- (100) tetragonal YNi2Si2 surface in I4/mmm, film thickness 7.8 Å: DFT (r2SCAN) DOS within ~0.2 eV of E_F 0.592 states/eV per atom
- cubic yttrium hexaboride (YB6) in Pm-3m, (111)-oriented surface, film thickness 11.8 Å: DFT (r2SCAN) DOS within ~0.2 eV of E_F 0.096 states/eV per atom
- copper (Cu), (001)-oriented surface, film thickness 8.9 Å: DFT-PBEsol DOS within ~0.2 eV of E_F 0.283 states/eV per atom
- (10-10) trigonal ZrTi2N3 surface in P-3m1, film thickness 5.3 Å: DFT (r2SCAN) DOS within ~0.2 eV of E_F 0.377 states/eV per atom